Calculated properties

DFT (PBE) gives SrHfSb2S2 [P4mm, no. 99] an enthalpy of formation of -1.0 eV per atom. DFT-LDA gives PdNi [Imma, no. 74] an electronic DOS in a window of about ±0.4 eV centered on the Fermi energy of 1.526 states/eV per atom, a spin polarization P close to the Fermi level of -55.30 % and a maximum local spin moment of 0.837 Bohr magnetons. GFN1-xTB (tight binding) predicts that ordered Ge0.75Si0.25 [P3m1, no. 156] ((0001) in-plane biaxial strain of +1.5%) has a frequency of the lowest Γ-point optical mode (negative values denote imaginary frequencies) of 43.22 1/cm. HSE06@PBE gives ordered Ge0.25Si0.75O2 [C2/m, no. 12] ((001) in-plane biaxial strain of -2.4%) a calculated E_gap of 6.5 eV.